At the PBE+D3(BJ) level, HfSSe (P3m1) shows an enthalpy of formation of -1.5 eV atom⁻¹.